DFT results

PBEsol predicts that BiAlO₄ [Cmmm] has a formation enthalpy of -1.7 eV/atom. r²SCAN+SOC predicts that corundum-type Ti₂O₃ [R3̄c] (remark: doubtful: the average over energy may be far from the value at the Fermi level itself, and can even change the other way) has a near-Fermi-level density of states (DOS, window half-width ≈ 0.4 eV) of 0.534 states/eV per atom. optB88-vdW predicts that a neutral Ba vacancy in BaPdTe [P63/mmc] (24-atom cell, from the pure elements) (remark: doubtful: it includes the strain energy of another functional's geometry) has an E_form of 3.8 eV. r²SCAN predicts that the (110) surface of InAlBi2 [I-42d] (4.6 Å film) has a surface energy γ of 0.3 J/m^2. r²SCAN+D3(BJ) gives neutral antisite Ti on the I sublattice in TiS₂I₂ [C2/m] (30-atom cell) (remark: doubtful) a computed maximum gap around the Fermi energy of 0.806 eV and a computed E_gap (HOMO-LUMO) of 0.806 eV. HSE06 gives a Ru-on-Fe substitution (site 3 of 3) in Al₂Fe₃W₂ [R3m] (1 in 12) (remark: doubtful: it includes the strain energy of another functional's geometry) a substitution energy E_sub of -1.3 eV. HSE06 predicts that a neutral vacant Cd site (site 2 of 2) in HgCd₄Te₅ [I4̄m2] (30-atom cell, from the pure elements) (remark: doubtful: it includes the strain energy of another functional's geometry) has an E_form of 3.4 eV. r²SCAN+rVV10 gives Cl substituting for Se (site 2 of 3) in Pd3NiSe8 [C2/m] (1 in 24) a near-Fermi-level density of states (DOS, window half-width ≈ 0.4 eV) of 0.411 states/eV per atom. r²SCAN gives Cr3Pd7 [C2/m] (remark: not the ground state) an a of 14.05 Å, a b-axis lattice constant of 3.963 Å, a c-axis lattice parameter of 5.484 Å, a crystallographic density D_x of 10.11 g/cm3, a mean nearest-neighbor separation of 2.668 Å and an angle β between the conventional lattice vectors a and c of 104.2 deg. HSE06+D3(BJ) gives a 2D form of TiHfSe₂Te₂ [Cm] (2 layers) a near-Fermi-level density of states (DOS, window half-width ≈ 0.2 eV) of 0.120 states/eV per atom. rVV10 gives a 2D form of Sb₂SSeI₂ [Pm] (2 layers) a mean nearest-neighbor separation of 2.850 Å, a vertical distance between the top and bottom atoms of 11.01 Å and a mean interlayer distance of 6.894 Å. PET-OMat-S (machine-learned potential) gives an Al-on-Sn substitution (site 1 of 4) in SnGe [R3m] (1 in 16) a substitution energy E_sub of 0.1 eV.